Computed values

Compound; Symmetry; Theory; Result
Y2NiRuAl; Imm2; r2SCAN; computed E_gap 0.00 eV
Ca2LaGaO; P4/mmm; r2SCAN; volume per atom 23.0 Å3/atom